DFT results

additional magnesium atom in the amorphous Si$_4$O$_5$N$_2$ matrix, mean over cells' lowest sites
functional: HSE06 on r2SCAN geometries
remark: not checked against measurements; a learned potential made the glass
(0/2+) level relative to the valence band maximum: 2.50 eV

baddeleyite-type hafnium oxide, nitrogen–titanium defect pair ($\mathrm{N_{i}}$–$\mathrm{Ti_{Hf}}$), net spin 0 μB at charge +1 and 1 μB at charge 0, in a metastable form at charge +1
functional: DD-r2SCAN
remark: one charge is never the lowest (negative U)
(0/+) level relative to the valence band maximum: 2.03 eV
donor ionization energy (0/+): 4.55 eV

Si2CN4 (Aea2), Mg on C's site
functional: r2SCAN with HSE06 band edges
remark: the host's gap may be too narrow
(+/2+) level relative to the valence band maximum: 2.13 eV
(+/2+) level's depth below the conduction band minimum: 3.64 eV
(2-/-) level relative to the valence band maximum: 3.50 eV
(2-/-) level's depth below the conduction band minimum: 2.27 eV

wurtzite gallium nitride, hydrogen–lithium defect pair ($\mathrm{H_{i}}$–$\mathrm{Li_{Ga}}$), in its lowest form at each charge
functional: DD-r2SCAN
remark: not checked against measurements
acceptor ionization energy (-/0): 0.85 eV
shift per unit pressure of the (0/-1) defect level measured from the valence band edge, E$_T$ − E$_V$: -7 meV/GPa
pressure coefficient of E$_C$ − ε(0/-1): 45 meV/GPa

additional cobalt atom in the amorphous LaAlO$_3$ matrix, mean over cells' lowest sites
functional: HSE06 on r2SCAN geometries
remark: not checked against measurements; a learned potential made the glass
(2+/3+) level relative to the valence band maximum: 1.31 eV
(+/2+) level relative to the valence band maximum: 3.56 eV
(0/+) level relative to the valence band maximum: 4.05 eV

fluorite calcium fluoride, substitutional gold on the calcium site ($\mathrm{Au_{Ca}}$)
functional: r2SCAN with HSE06 band edges
remark: spin-orbit coupling matters here, and is left out; less sure for a partly filled d or f shell; the carriers may be the host's own; a charge may not be stable; the host's gap may be too narrow; this method missed its lab check
(+/2+) level relative to the valence band maximum: 1.11 eV
(+/2+) level's depth below the conduction band minimum: 8.33 eV

a-C:H (36% H) containing one added Ir atom, mean over cells' lowest sites
functional: PBEsol on r2SCAN geometries
remark: not checked against measurements; the glass is a bond-switching model; charge or spin leaves the guest in some cells
(0/+) level relative to the valence band maximum: 0.07 eV
acceptor ionization energy (-/0): 1.31 eV

diamond cubic silicon, platinum–carbon defect pair ($\mathrm{Pt_{Si}}$–$\mathrm{C_{Si}}$), in its lowest form at each charge
functional: HSE
acceptor ionization energy (-/0): 0.95 eV
shift per unit pressure of the (0/-1) defect level measured from the valence band edge, E$_T$ − E$_V$: 2 meV/GPa
pressure coefficient of E$_C$ − ε(0/-1): -20 meV/GPa

rutile TiO2 (P42/mnm), Co on Ti's site, net spin 4 μB at charge -1 and 3 μB at charge -2
functional: HSE
remark: the spin is unsure; depends on the cell's size
(2-/-) level relative to the valence band maximum: 1.32 eV
(2-/-) level's depth below the conduction band minimum: 2.10 eV

InAlP2 (P-4m2), Ru on Al's site
functional: r2SCAN with HSE06 band edges
remark: less sure for a partly filled d or f shell; a charge may not be stable
(2-/-) level relative to the valence band maximum: 2.17 eV
(2-/-) level's depth below the conduction band minimum: 0.10 eV

additional platinum atom in the amorphous Si$_2$N$_2$O matrix, mean over cells' lowest sites
functional: PBEsol on r2SCAN geometries
remark: not checked against measurements; a learned potential made the glass; the guest binds to a flaw of the glass in some cells; inside a band
(+/2+) level relative to the valence band maximum: -0.19 eV

tungsten trioxide (WO$_3$) (P2$_1$/c, no. 14), substitutional zinc on the tungsten site ($\mathrm{Zn_{W}}$)
functional: DD-RSH-CAM
(0/+) level relative to the valence band maximum: 1.85 eV
donor ionization energy (0/+): 2.01 eV
acceptor ionization energy (-/0): 2.44 eV
(-/0) level's depth below the conduction band minimum: 1.42 eV

ordered AlSb$_{0.5}$As$_{0.5}$ (P-4m2, no. 115), interstitial sodium ($\mathrm{Na_{i}}$), an ordered alloy
functional: r2SCAN+rVV10 with HSE06 band edges + a hydrogenic model with r2SCAN's band mass
remark: a lower state may be missing; spin-orbit coupling matters here, and is left out
(0/+) level relative to the valence band maximum: 1.31 eV
donor ionization energy (0/+): 0.02 eV

β-Si3N4 (P63/m), C on Si's site next to Hf on Si's site, net spin 0 μB at charge -2 and 1 μB at charge -3
functional: r²SCAN
remark: it has rearranged away from the named sites; this method missed its lab check
(3-/2-) level relative to the valence band maximum: 3.99 eV
(3-/2-) level's depth below the conduction band minimum: 1.00 eV

cubic strontium titanate, substitutional gold on the titanium site ($\mathrm{Au_{Ti}}$)
functional: DD-RSH-CAM
remark: spin-orbit coupling matters here, and is left out; less sure for a partly filled d or f shell; a charge may not be stable
(2-/-) level relative to the valence band maximum: 2.70 eV
(2-/-) level's depth below the conduction band minimum: 1.57 eV
(3-/2-) level relative to the valence band maximum: 2.79 eV
(3-/2-) level's depth below the conduction band minimum: 1.47 eV

2H-MoTe2 (P63/mmc), Pb on Mo's site
functional: r2SCAN+rVV10 with HSE06 band edges
remark: spin-orbit coupling matters here, and is left out
(0/+) level relative to the valence band maximum: 0.34 eV
donor ionization energy (0/+): 0.85 eV
acceptor ionization energy (-/0): 0.77 eV
(-/0) level's depth below the conduction band minimum: 0.42 eV

an adatom of Al on the Se face on free-standing monolayer MoSSe (Janus 2H)
functional: dielectric-dependent range-separated hybrid r2SCAN
remark: such values missed their lab check
(0/+) level relative to the valence band maximum: 1.78 eV
donor ionization energy (0/+): 0.81 eV
absolute (+1/0) transition level (vacuum level = 0): -4.55 eV

bismuth interstitial in hydrogenated silicon nitride glass (SiN:H), 20 at.% hydrogen, mean over cells' lowest sites
functional: PBEsol on r2SCAN geometries
remark: not checked against measurements; the glass is a bond-switching model; the guest binds to a flaw of the glass in some cells
(2+/3+) level relative to the valence band maximum: 0.43 eV
(+/2+) level relative to the valence band maximum: 0.77 eV

zircon-type ZrSiO$_4$, vacancy–fluorine defect pair ($\mathrm{V_{O}}$–$\mathrm{F_{O}}$), in its lowest form at each charge
functional: HSE
remark: not checked against measurements
(+/3+) level relative to the valence band maximum: 3.32 eV
shift per unit pressure of the (+3/+1) defect level measured from the valence band edge, E$_T$ − E$_V$: -25 meV/GPa
pressure coefficient of E$_C$ − ε(+3/+1): 52 meV/GPa

an extra Pt atom in amorphous Si3N4, mean over cells' lowest sites
functional: r2SCAN+rVV10 on r2SCAN geometries
remark: not checked against measurements; a learned potential made the glass; the guest binds to a flaw of the glass in some cells; charge or spin leaves the guest in some cells
acceptor ionization energy (-/0): 2.28 eV

PbZrO3 (Pbam), Re on Pb's site, on the 4h site with 8 O neighbours at a mean 2.73 Å
functional: r2SCAN with HSE06 band edges
remark: spin-orbit coupling matters here, and is left out; less sure for a partly filled d or f shell; the host's gap is unsure
(3+/4+) level relative to the valence band maximum: 1.67 eV
(3+/4+) level's depth below the conduction band minimum: 2.19 eV
(2+/3+) level relative to the valence band maximum: 1.96 eV
(2+/3+) level's depth below the conduction band minimum: 1.90 eV
(0/2+) level relative to the valence band maximum: 2.48 eV
(0/2+) level's depth below the conduction band minimum: 1.38 eV

an extra Ge atom in amorphous TiO2, mean over cells' lowest sites
functional: r2SCAN+rVV10 on r2SCAN geometries
remark: not checked against measurements; a learned potential made the glass; a charge between them is left out, as it didn't stay on the guest
(2+/4+) level relative to the valence band maximum: 2.37 eV

additional silver atom in the amorphous Zr$_2$Al$_2$O$_7$ matrix, mean over cells' lowest sites
functional: DD-PBE0 on r2SCAN geometries
remark: not checked against measurements; a learned potential made the glass
(+/2+) level relative to the valence band maximum: 1.55 eV

zincblende gallium phosphide, hydrogen–zinc defect pair ($\mathrm{H_{i}}$–$\mathrm{Zn_{Ga}}$), in its lowest form at each charge
functional: DD-r2SCAN
remark: the pair may not be bound; not checked against measurements
(2-/0) level relative to the valence band maximum: 1.98 eV
shift per unit pressure of the (0/-2) defect level measured from the valence band edge, E$_T$ − E$_V$: -18 meV/GPa
pressure coefficient of E$_C$ − ε(0/-2): 0 meV/GPa